1. cubic SrMnO<sub>3</sub>, at 300 K: r2SCAN+U median mean free path (MFP) of heat-conducting phonons 4.3 nm, median velocity of the phonons responsible for heat conduction 4.3 km s⁻¹, median relaxation time of heat-carrying phonons 1.1 ps
2. Ba2YMoO6 in C2/m: HSE06 clamped-ion dielectric permittivity ε(∞) 4.56, real part of the refractive index 2.13, double refraction 0.019, normal-incidence reflectivity from ε<sub>∞</sub> 0.131, high-frequency polarizability α<sub>∞</sub> 19.3 Å³ per formula unit
3. NdIrSi<sub>3</sub> in I4mm: HSE06 300 K thermoelectric power (TEP) without doping 4 μV/K, 600 K thermoelectric power (TEP) without doping 7 μV/K, 900 K thermoelectric power (TEP) without doping 8 μV/K
4. In<sub>2</sub>VO<sub>5</sub> in Pna2<sub>1</sub>: PBEsol+U second-order elastic constant C<sub>44</sub> 80.5 GPa, second-order elastic constant C<sub>55</sub> 78.8 GPa, second-order elastic constant C<sub>66</sub> 76.5 GPa
5. rock-salt ZnO in Fm-3m: r2SCAN + SOC intrinsic carrier concentration n<sub>i</sub> at T = 900 K 9.3e+15 cm⁻³
6. KPd<sub>2</sub>F<sub>5</sub> in Pnma: r2SCAN constant-volume specific heat (Cv, 298 K) 0.503 J/(g K)
7. Fe2SeS in P4mm, at 300 K: r2SCAN+rVV10 ω at 50% κ<sub>ph</sub> accumulation (100 nm grains) 56 cm⁻¹, ω at 90% κ<sub>ph</sub> accumulation (100 nm grains) 152 cm⁻¹
8. Ca<sub>3</sub>Mo<sub>2</sub>Si<sub>3</sub>O<sub>12</sub> in Ia-3d: PBEsol+U static dielectric constant κ 9.7